{"formula": "CsNiCl3-type cesium cadmium bromide", "case": "Cd_Cs", "xc": "r²SCAN+rVV10 with HSE06 band edges", "unpaired-spin count for q = +1": 0.00, "unpaired-spin count for q = 0": 1, "unpaired-spin count for q = -1": 0.00}
{"formula": "NiPd2Te2", "sg": "Ibam", "case": "dilute Si solute", "xc": "r2SCAN", "remark": "it replaces Te", "enthalpy of solution at saturation [eV]": 1.31, "volume change [Å³ per solute atom]": -7.8}
{"formula": "Ca2Ti3O8", "sg": "C2/m", "case": "(110) surface, ending in O over O and CaTi, from the bulk band edges", "xc": "HSE06", "ionisation energy [eV]": 7.2}
{"formula": "CuInSiTe4(001) slab", "sg": "I-4", "case": "terminated by a half layer of Si, with 2 Te beneath, from the bulk band edges", "xc": "HSE06", "electron affinity (EA) [eV]": 3.8}
{"formula": "AuAlTe2", "sg": "Ibam", "case": "F_Te, in the growth environment that most promotes this defect", "xc": "r²SCAN+rVV10 with HSE06 band edges", "ΔHf (EF = E_VBM + Eg/2) [eV]": 2.26}
{"formula": "Cs4PbO4", "sg": "P21/c", "case": "(001) surface, ending in 2 Cs over O, from the bulk band edges", "xc": "r²SCAN+rVV10", "ionisation energy [eV]": 3.1}
{"formula": "BaCuInF7", "sg": "C2/c", "case": "Cu–In exchange defect, charge: 0", "xc": "r2SCAN", "E_f (close antisite pair) [eV]": 0.38}
{"formula": "NaH3Se2O6", "sg": "P21/c", "case": "(001) surface, ending in O over HSe, from the bulk band edges", "xc": "r2SCAN", "ionisation energy [eV]": 6.6}